Within hybrid DFT (HSE06), YWN3 (space group R3c) (-1% uniaxial strain along [11-20]) is found to have a computed smallest direct gap of 2.535 eV.
ordered SnS0.25Se0.5Te0.25 (space group R3m) was studied in DFT (r2SCAN) (remark: doubtful: the gap is so narrow that the bands may be inverted), where its hole mass (harmonic mean over directions) equals 0.301 m_e.
BaPt3 (space group R-3m) was studied in DFT-PBEsol, where its bulk modulus equals 88 GPa.
Within DFT (r2SCAN), Mg2NbPd3 (space group P4/mmm) (+2% biaxial strain in the (100) plane) is found to have a lattice constant c of 11.12 Å, a density of 7.889 g/cm³, a mean distance to the nearest neighbour of 2.779 Å, a shortest distance from Mg to its first shell of neighbours of 2.758 Å, a longest distance from Mg to its first shell of neighbours of 3.003 Å and a strain normal to the (100) plane of -1.285 %.
Within DFT (r2SCAN), NaLi3Sr2S4 (space group Cm) is found to have a lowest optical phonon at the zone centre (negative if imaginary) of 94.94 cm⁻¹, a mean electronic relative permittivity of 3.866 and a long-wavelength refractive index (mean over directions) of 1.966.
Within hybrid DFT (HSE06), Ti2AgAl3 (space group Cmmm) is found to have a volume of 16.1 Å³/atom.
Mo2Ag2Cu (space group I4mm) (at 8 GPa) was studied in hybrid DFT (HSE06), where its density of states within about 0.2 eV of the Fermi level equals 0.517 states/eV per atom.
Within DFT (LDA), SiH3I (space group Pmn21) (remark: without LO-TO splitting) is found to have a highest zone-center phonon of 2155 cm-1.
CdYAuGa (space group F-43m) was studied in PET-OMat-S (machine-learned potential), where its longitudinal speed of sound in a polycrystal equals 3.216 km/s, its transverse speed of sound in a polycrystal equals 1.366 km/s and its elastic Debye temperature equals 166.9 K.
InNiF6 (space group R-3) (+3% uniaxial strain along [0001]) was studied in DFT-PBEsol, where its density of states within about 0.2 eV of the Fermi level equals 0.473 states/eV per atom, its spin polarisation near the Fermi level equals 99.98 % and its largest spin moment on one atom equals 0.796 μB.
Within SevenNet-l3i5 (machine-learned potential), Y3RhIn2Al3 (space group P-62m) is found to have an elastic constant C44 of 40.07 GPa, a Poisson's ratio (Hill average) of 0.319, a longitudinal speed of sound in a polycrystal of 4.500 km/s, a transverse speed of sound in a polycrystal of 2.320 km/s and an elastic Debye temperature of 276.2 K.
Within hybrid DFT (HSE06), LiGaSSe (space group I212121) (-1% biaxial strain in the (010) plane) (remark: doubtful: two programs disagree under PBEsol) is found to have a shortest distance from Ga to its first shell of neighbours of 2.293 Å.
Within PET-OMat-S (machine-learned potential), rock-salt ScS (space group Fm-3m) (+3.6% uniaxial strain along [110]) (remark: without LO-TO splitting) is found to have a highest zone-center phonon of 310 cm-1.
Within LDA (VWN), CaMg7O8 (space group P3m1) is found to have a computed smallest direct gap of 3.308 eV.
Within Stillinger-Weber (force field), Hg6S2TeSe3 (space group P1) is found to have a bulk modulus of 55 GPa.
Within DFT (r2SCAN), Hg3PtSn8 (space group Pm-3m) (on the lattice of Zn3PtSn8) (remark: doubtful) is found to have a density of states within about 0.4 eV of the Fermi level of 0.478 states/eV per atom.
Within DFT-PBEsol, SrHfNiAs2 (space group I-4m2) is found to have a volume of 20.9 Å³/atom.
Within DFT (r2SCAN), ordered Ga0.5In0.5As0.5Sb0.5 (space group Pmm2) (remark: without LO-TO splitting) is found to have a highest zone-center phonon of 226 cm-1.
delta-Ni2Al3 (space group P-3m1) was studied in DFT-PBEsol, where its lowest optical phonon at the zone centre (negative if imaginary) equals 203.2 cm⁻¹.
Within DFT (r2SCAN), TaVIr2O8 (space group Immm) (-0.5% biaxial strain in the (001) plane) (remark: without LO-TO splitting) is found to have a highest zone-center phonon of 839 cm-1.
Within hybrid DFT (HSE06), ordered AlP0.75Sb0.25 (space group P3m1) (on the lattice of Ga4P3Sb) is found to have a computed smallest direct gap of 1.088 eV.
Within r2SCAN+rVV10, Al2B (space group P-3m1) is found to have a formation energy of 0.01 eV/atom.
silver hexafluoroantimonate (space group R-3) was studied in DFT (r2SCAN) (remark: doubtful: it relaxed to a cell whose proportions differ from the given one's by over 8%), where its elastic constant C13 equals 11.37 GPa, its elastic constant C33 equals 18.43 GPa, its elastic constant C44 equals 11.34 GPa, its Poisson's ratio (Hill average) equals 0.323, its longitudinal speed of sound in a polycrystal equals 2.091 km/s and its transverse speed of sound in a polycrystal equals 1.069 km/s.
Within PET-OMat-S (machine-learned potential), ordered Pt2Pd2Mg0.5Cd0.5 (space group C2/m) is found to have an elastic Debye temperature of 259.6 K.
Within WC, Rb2CdCl2Br2 (space group I4/mmm) is found to have an electron effective mass of 0.46 m_e.
Within HSE06+D3, tetragonal CHN is found to have a computed smallest direct gap of 8.811 eV.
Within PET-MAD-S 1.6 (machine-learned potential), FrRb3I4 (space group Cmmm) (remark: without LO-TO splitting) is found to have a highest zone-center phonon of 79 cm-1.
Within hybrid DFT (HSE06), CdIn2GeSbAs3 (space group Cm) (-0.75% uniaxial strain along [010]) is found to have a computed band gap of 0.31 eV.
ordered HgS0.25Se0.25Te0.5 (space group I-42m) (+2.4% uniaxial strain along [110], other dimensions held) was studied in PET-OMat-S+D3(BJ) (machine-learned potential) (remark: without LO-TO splitting), where its highest zone-center phonon equals 217 cm-1.
Within DFT (r2SCAN), LuMo5 (space group P4/mmm) (+1% uniaxial strain along [100], other dimensions held) (remark: without LO-TO splitting) is found to have a highest zone-center phonon of 262 cm-1.
ZrV4W (space group F-43m) was studied in DFT-PBEsol, where its volume equals 14.8 Å³/atom.
Within optB86b-vdW, In2GaTe3 (space group P-3m1) (+2% biaxial strain in the (0001) plane, other dimensions held) is found to have a density of states within about 0.2 eV of the Fermi level of 0.413 states/eV per atom.